crystal; case; method; remark; result
monoclinic HfO2(001) between Ti3AlC(001) electrodes; "interstitial C (0.5 Å outside the electrode's outer plane; nearest its centre are C at 0.0 Å, Al at 2.0 Å and Al at 2.0 Å) in a stack"; PBEsol on r²SCAN geometries; "atoms' shifts narrowly missed their lab check; one small model of the interface; the stack's own moments are left out"; "initial-state Al 2p binding-energy shift caused by the defect (one atom 2.0 Å from the defect's centre, the lower in value of 2 sorts there) 0.00 eV; initial-state Al 2p binding-energy shift caused by the defect (one atom 2.0 Å from the defect's centre, the higher in value of 2 sorts there) 0.06 eV; initial-state Ti 2p binding-energy shift caused by the defect (mean over 2 atoms 2.2 Å from the defect's centre) -0.09 eV; initial-state Ti 2p binding-energy shift caused by the defect (one atom 2.3 Å from the defect's centre) -0.02 eV; initial-state Hf 4f binding-energy shift caused by the defect (one atom 2.6 Å from the defect's centre) 0.08 eV; initial-state O 1s binding-energy shift caused by the defect (one atom 2.9 Å from the defect's centre, the lower in value of 2 sorts there) -0.25 eV"
amorphous Al2O3 on β-Ga2O3(-201); "O vacancy (charge 0; 4.4 Å into the amorphous Al2O3 from the interface; nearest its centre are Al at 1.7 Å, Al at 1.9 Å and Al at 1.9 Å) in a stack"; PBEsol on HSE06 geometries; "atoms' shifts narrowly missed their lab check; one small model of the interface; the glass has partly ordered"; "initial-state Al 2p binding-energy shift caused by the defect (one atom 3.6 Å from the defect's centre, the higher in value of 2 sorts there) 0.06 eV; initial-state O 1s binding-energy shift caused by the defect (one atom 3.6 Å from the defect's centre) -0.01 eV"
amorphous Al2O3 film on amorphous InGa3Zn2O8; "O vacancy with added N (charge -1; 5.4 Å into the amorphous Al2O3 from the interface; nearest its centre are N at 0.0 Å, Al at 1.8 Å and Al at 2.0 Å) in a stack"; PBEsol on HSE06 geometries; "atoms' shifts narrowly missed their lab check; one small model of the interface; includes a wider rearrangement of the stack"; "initial-state Al 2p binding-energy shift caused by the defect (one atom 1.8 Å from the defect's centre) -0.33 eV; initial-state Al 2p binding-energy shift caused by the defect (mean over 2 atoms 2.0 Å from the defect's centre, the lower in value of 2 sorts there) -0.49 eV; initial-state Al 2p binding-energy shift caused by the defect (one atom 2.0 Å from the defect's centre, the higher in value of 2 sorts there) -0.40 eV; initial-state Al 2p binding-energy shift caused by the defect (one atom 2.2 Å from the defect's centre) -0.18 eV; initial-state O 1s binding-energy shift caused by the defect (one atom 2.6 Å from the defect's centre, the lower in value of 2 sorts there) -0.30 eV; initial-state O 1s binding-energy shift caused by the defect (one atom 2.6 Å from the defect's centre, the higher in value of 2 sorts there) 0.08 eV"
Al2O3 on 4H-SiC(0001); "O vacancy (charge +2; 2.9 Å into the amorphous Al2O3 from the interface at the Si face (0001) of 4H-SiC; nearest its centre are Al at 2.2 Å, O at 2.3 Å and Al at 2.4 Å) in a stack"; PBEsol on HSE06 geometries; "atoms' shifts narrowly missed their lab check; one small model of the interface; includes a wider rearrangement of the stack; atoms move off their sites"; "initial-state Al 2p binding-energy shift caused by the defect (one atom 2.2 Å from the defect's centre) 0.18 eV; initial-state O 1s binding-energy shift caused by the defect (one atom 2.3 Å from the defect's centre) -0.17 eV; initial-state Al 2p binding-energy shift caused by the defect (one atom 2.4 Å from the defect's centre) 0.10 eV; initial-state O 1s binding-energy shift caused by the defect (one atom 2.4 Å from the defect's centre) 0.72 eV; initial-state O 1s binding-energy shift caused by the defect (one atom 2.5 Å from the defect's centre) 0.49 eV; initial-state O 1s binding-energy shift caused by the defect (one atom 2.6 Å from the defect's centre) -0.53 eV"
amorphous HfO2 on amorphous Al2O3; "O vacancy (charge 0; 4.2 Å into the amorphous Al2O3 from the interface; nearest its centre are Al at 1.5 Å, Al at 1.7 Å and Al at 1.9 Å) in a stack"; PBEsol on HSE06 geometries; "atoms' shifts narrowly missed their lab check; one small model of the interface"; "initial-state Al 2p binding-energy shift caused by the defect (mean over 2 atoms 3.1 Å from the defect's centre) -0.01 eV; initial-state O 1s binding-energy shift caused by the defect (one atom 3.3 Å from the defect's centre) -0.04 eV; initial-state O 1s binding-energy shift caused by the defect (one atom 3.4 Å from the defect's centre) 0.05 eV; initial-state O 1s binding-energy shift caused by the defect (one atom 3.5 Å from the defect's centre) 0.07 eV"
amorphous Al2O3 film on amorphous In3GaZn2O8; "O vacancy with added F (charge +1; 1.8 Å into the amorphous Al2O3 from the interface; nearest its centre are F at 0.0 Å, Al at 1.8 Å and Al at 1.9 Å) in a stack"; PBEsol on HSE06 geometries; "atoms' shifts narrowly missed their lab check; one small model of the interface; includes a wider rearrangement of the stack"; "initial-state Al 2p binding-energy shift caused by the defect (one atom 1.8 Å from the defect's centre) 0.71 eV; initial-state Al 2p binding-energy shift caused by the defect (one atom 1.9 Å from the defect's centre) 0.68 eV; initial-state O 1s binding-energy shift caused by the defect (one atom 2.5 Å from the defect's centre) 0.53 eV; initial-state Ga 2p binding-energy shift caused by the defect (one atom 2.5 Å from the defect's centre) 0.29 eV; initial-state O 1s binding-energy shift caused by the defect (one atom 2.6 Å from the defect's centre) 0.26 eV; initial-state O 1s binding-energy shift caused by the defect (one atom 2.7 Å from the defect's centre, the lower in value of 2 sorts there) 0.37 eV"
Al2O3 on (0001) Al0.25Ga0.75N; "O vacancy (charge +1; spin moment 1 μB; 3.0 Å into the amorphous Al2O3 from the interface at the Ga face (0001) of Al0.25Ga0.75N; nearest its centre are Al at 2.0 Å, Al at 2.2 Å and O at 2.2 Å) in a stack"; PBEsol on HSE06 geometries; "atoms' shifts narrowly missed their lab check; one small model of the interface; the glass has partly ordered"; "initial-state Al 2p binding-energy shift caused by the defect (one atom 2.6 Å from the defect's centre) 0.56 eV; initial-state O 1s binding-energy shift caused by the defect (one atom 2.6 Å from the defect's centre) 0.68 eV; initial-state O 1s binding-energy shift caused by the defect (mean over 2 atoms 2.8 Å from the defect's centre, the lower in value of 2 sorts there) 0.54 eV; initial-state O 1s binding-energy shift caused by the defect (one atom 2.8 Å from the defect's centre, the higher in value of 2 sorts there) 0.59 eV; initial-state O 1s binding-energy shift caused by the defect (one atom 2.9 Å from the defect's centre, the lower in value of 2 sorts there) 0.41 eV; initial-state O 1s binding-energy shift caused by the defect (one atom 2.9 Å from the defect's centre, the higher in value of 2 sorts there) 0.47 eV"